Within r2SCAN shifted to the HSE06 gap, Pt1 S3 Sr1 (Pnma) is found to have a na(589 nm) of 4.49, an index of refraction along b at a wavelength of 589 nm of 5.77 and a refractive index for 589 nm light polarised parallel to the c-axis of 3.78.

B12 H12 Sn1 (C2/c) was studied in r2SCAN shifted to the HSE06 gap, where its n(589 nm, E ⊥ ab) equals 2.01, its index of refraction along b at a wavelength of 589 nm equals 2.03 and its na(589 nm) equals 2.08.